DFT results

compound & symmetry & case & functional & result \\
\hline
Sr$_{8}$Sb$_{4}$OF$_{2}$ & I4/mmm & interstitial H atom & the study of a defect (r2SCAN+rVV10, against HSE06's band edges) & defect's formation energy in mid-gap, under the growth that favours it 1.04 eV \\
CaY$_{2}$O$_{4}$ (calcium yttrium oxide) & Fd-3m & Y interstitial & the study of a defect (r2SCAN, against HSE06's band edges) & defect's formation energy in mid-gap, under the growth that favours it -2.48 eV; interstitial's formation energy in mid-gap, from its element -2.50 eV \\
Cu2HgSiTeS3 & Cm & interstitial Mg & the study of a defect (r2SCAN, against HSE06's band edges) & defect's formation energy in mid-gap, under the growth that favours it 2.00 eV; interstitial's formation energy in mid-gap, from its element -0.51 eV \\
MgCdGe2As4 & I-4 & Ge on Mg's site & the study of a defect (r2SCAN+rVV10, against HSE06's band edges) & defect's formation energy in mid-gap, under the growth that favours it 1.00 eV \\
BiCaS$_{2}$F & P4/nmm & interstitial H atom & the study of a defect (r2SCAN+rVV10, against HSE06's band edges) & defect's formation energy in mid-gap, under the growth that favours it 0.67 eV \\
bixbyite indium(III) oxide & - & vanadium dopant on an In site & the study of a defect (r2SCAN, against HSE06's band edges, with one trapped carrier's self-interaction removed) & defect's formation energy in mid-gap, under the growth that favours it -1.56 eV \\
pseudowollastonite-type strontium germanate & - & interstitial Fe atom & the study of a defect (r2SCAN, against HSE06's band edges) & defect's formation energy in mid-gap, under the growth that favours it 0.61 eV; interstitial's formation energy in mid-gap, from its element 0.58 eV \\
scandium(III) telluride & Fddd & interstitial Li atom & the study of a defect (r2SCAN+rVV10, against HSE06's band edges) & defect's formation energy in mid-gap, under the growth that favours it -0.15 eV; interstitial's formation energy in mid-gap, from its element -1.50 eV \\
Cd$_{2}$OTe & I-42d & F dopant on a Te site & the study of a defect (r2SCAN, against HSE06's band edges) & defect's formation energy in mid-gap, under the growth that favours it -0.35 eV \\
ilmenite-type zinc metagermanate & R-3 & interstitial Cu atom & the study of a defect (r2SCAN, against HSE06's band edges) & defect's formation energy in mid-gap, under the growth that favours it 1.83 eV; mid-gap cost of interstitial Cu from its element 1.83 eV \\
Sb2Te3 & C2/m & interstitial H & the study of a defect (r2SCAN+rVV10, against HSE06's band edges) & defect's formation energy in mid-gap, under the growth that favours it 1.22 eV \\
Ga$_{7}$Te$_{10}$ (gallium telluride) & R32 & Ge dopant on a Te site & the study of a defect (r2SCAN+rVV10, against HSE06's band edges) & defect's formation energy in mid-gap, under the growth that favours it 0.84 eV \\